DFT results

1. low-density non-crystalline InGaZnO4 (mass density 5.53 g/cm³), Zn atom (bonded to 4 O at 1.90 to 2.16 Å), defect-free, quenched sample 7: r2SCAN with semicore states (remark: such values missed their lab check; a learned potential made the glass) C_Q (e²qQ/h) of ⁶⁷Zn 32.2 MHz